Task: estimate the HSE06 result for Hf on Zr's site next to Ta on Zr's site in monoclinic ZrO2 (P21/c) (charge 0, spin 1/2, about C1 symmetry, nucleus: Ta with 7 O at 2.01 to 2.24 Å, part of the defect and with the most spin) (remark: transition-metal guests' couplings missed their lab check; the orbital term is left out, and may be large; the isotropic part lacks core polarization; in a test radical the isotropic part was over 25% off the all-electron value).
Answer: axial ¹⁸¹Ta hyperfine coupling b (A∥ = a + 2b) 79.5 MHz

Q: What does DD-PBE0 on HSE06 geometries give for N on O's site next to Ta on Hf's site in monoclinic HfO2 (P21/c) (charge -1, spin 1/2, on the O site with 4 Hf at a mean 2.20 Å, about C1 symmetry, nucleus: Ta with 6 O at 2.05 to 2.24 Å and 1 N at 2.12 Å, part of the defect and with the most spin) (remark: transition-metal guests' couplings missed their lab check; the orbital term is left out, and may be large; the isotropic part lacks core polarization)?
A: The axial ¹⁸¹Ta hyperfine coupling b (A∥ = a + 2b) is -66.3 MHz.

Q: What does PBEsol on HSE06 geometries give for a F$_\text{O}$-Ta$_\text{Hf}$ pair in ordered Hf$_{0.5}$Zr$_{0.5}$O$_2$ (Pc) (polar orthorhombic phase, Hf and Zr in alternate (001) planes, charge -1, spin 1/2, on the O site with 2 Hf and 2 Zr at a mean 2.19 Å, about C1 symmetry, nucleus: Ta with 6 O at 1.99 to 2.42 Å and 1 Zr at 2.91 Å, part of the defect and with the most spin) (remark: transition-metal guests' couplings missed their lab check; this charge is never the stable one; the orbital term is left out, and may be large; the isotropic part lacks core polarization)?
A: The axial ¹⁸¹Ta hyperfine coupling b (A∥ = a + 2b) is 44.4 MHz.

Task: estimate the r2SCAN on HSE06 geometries result for interstitial Ta in zinc-blende GaAs (F-43m) (charge +2, spin 3/2, about Td symmetry, nucleus: Ta with 4 Ga at 2.67 to 2.68 Å and 6 As at 2.84 Å, part of the defect and with the most spin) (remark: transition-metal guests' couplings missed their lab check; the orbital term is left out, and may be large; the isotropic part lacks core polarization; in a test radical the isotropic part was over 25% off the all-electron value).
Answer: axial ¹⁸¹Ta hyperfine coupling b (A∥ = a + 2b) 0.00 MHz

Task: estimate the DD-PBE0 on HSE06 geometries result for Ta$_\text{Al}$ in AlN (charge +1, spin 1/2, about Cs symmetry, nucleus: Ta with 5 N at 1.96 to 2.78 Å, part of the defect and with the most spin) (remark: transition-metal guests' couplings missed their lab check; the orbital term is left out, and may be large; the isotropic part lacks core polarization).
Answer: axial ¹⁸¹Ta hyperfine coupling b (A∥ = a + 2b) -61.7 MHz